Calculations on C30H34Co2N4O8 (P-1) with r2SCAN+rVV10 yield an elastic stiffness constant C44 of 7.6 GPa, an elastic stiffness constant C55 of 8.0 GPa, an elastic stiffness constant C66 of 11.5 GPa, an elastic stiffness constant C14 of 3.3 GPa, an elastic stiffness constant C15 of -9.1 GPa and an elastic stiffness constant C16 of -7.7 GPa.
Calculations on Sc3ZnN (R-3c, rhombohedral) with r2SCAN yield an elastic stiffness constant C11 of 217 GPa, an elastic stiffness constant C12 of 66.9 GPa, an elastic stiffness constant C13 of 50.2 GPa, an elastic stiffness constant C33 of 231 GPa, an elastic stiffness constant C44 of 72.0 GPa and an elastic stiffness constant C14 of 1.7 GPa.
Calculations on C6H12CaO12Zn (C2/c, monoclinic) with r2SCAN+rVV10 yield an elastic stiffness constant C44 of 18.8 GPa, an elastic stiffness constant C55 of 10.7 GPa, an elastic stiffness constant C66 of 13.4 GPa, an elastic stiffness constant C15 of -3.0 GPa, an elastic stiffness constant C25 of 2.8 GPa and an elastic stiffness constant C35 of -2.9 GPa.
With r2SCAN, we obtain for La4Ni2Ag3 (P2/m, monoclinic) an elastic stiffness constant C44 of 19.8 GPa, an elastic stiffness constant C55 of 17.1 GPa, an elastic stiffness constant C66 of 19.2 GPa, an elastic stiffness constant C15 of 1.5 GPa, an elastic stiffness constant C25 of -1.0 GPa and an elastic stiffness constant C35 of -1.8 GPa.
With r2SCAN, we obtain for Mn2Pd3Cu2 (C2/m, monoclinic) an elastic stiffness constant C11 of 236 GPa, an elastic stiffness constant C12 of 124 GPa, an elastic stiffness constant C13 of 97.5 GPa, an elastic stiffness constant C22 of 194 GPa, an elastic stiffness constant C23 of 121 GPa and an elastic stiffness constant C33 of 225 GPa.
Calculations on Ca3(BO3)P (P63/mmc, hexagonal) with r2SCAN yield an elastic stiffness constant C11 of 171 GPa, an elastic stiffness constant C12 of 45.6 GPa, an elastic stiffness constant C13 of 32.4 GPa, an elastic stiffness constant C33 of 105 GPa and an elastic stiffness constant C44 of 38.4 GPa.
Calculations on La4Y3S8 (C2/m, monoclinic) with r2SCAN+rVV10 yield an elastic stiffness constant C46 of 0.7 GPa.
With r2SCAN, we obtain for ScMgNiPd (F-43m, cubic) an elastic stiffness constant C11 of 138 GPa, an elastic stiffness constant C12 of 95.1 GPa and an elastic stiffness constant C44 of 49.5 GPa.
With r2SCAN, we obtain for La7IrPt4 (Cm) an elastic stiffness constant C11 of 88.3 GPa, an elastic stiffness constant C12 of 50.6 GPa, an elastic stiffness constant C13 of 41.6 GPa, an elastic stiffness constant C22 of 94.0 GPa, an elastic stiffness constant C23 of 39.2 GPa and an elastic stiffness constant C33 of 81.2 GPa.
Calculations on ordered PdIn0.75Al0.25 (P4/mmm, tetragonal) with r2SCAN yield an elastic stiffness constant C11 of 177 GPa, an elastic stiffness constant C12 of 121 GPa, an elastic stiffness constant C13 of 125 GPa, an elastic stiffness constant C33 of 165 GPa, an elastic stiffness constant C44 of 62.0 GPa and an elastic stiffness constant C66 of 56.5 GPa.
Calculations on Sr2FeScO5 (Cmc21) with r2SCAN+U yield an elastic stiffness constant C11 of 249 GPa, an elastic stiffness constant C12 of 85.3 GPa, an elastic stiffness constant C13 of 62.6 GPa, an elastic stiffness constant C22 of 177 GPa, an elastic stiffness constant C23 of 68.6 GPa and an elastic stiffness constant C33 of 155 GPa.
With r2SCAN, we obtain for VW3Cr2 (P4/mmm, tetragonal) an elastic stiffness constant C11 of 497 GPa, an elastic stiffness constant C12 of 187 GPa, an elastic stiffness constant C13 of 180 GPa, an elastic stiffness constant C33 of 490 GPa, an elastic stiffness constant C44 of 101 GPa and an elastic stiffness constant C66 of 101 GPa.